Simulation summary

GGA-PBE run on Ag₂CuSn (1 0 0) surface (Pmn2₁), 4.6 Å film (remark: doubtful: it includes the strain energy of another functional's geometry) finished: surface energy = 0.73 J/m²